DFT results

PBE+D3(BJ) run on VPtSSe3 in No. 156, biaxially strained by +1.6% in the (0001) plane finished: average volume per atom = 19.5 Å³/atom
GGA-PBEsol run on rock-salt lanthanum monosulfide finished: K_0 = 91 GPa; vs expt.: bulk modulus 83 GPa (fcc)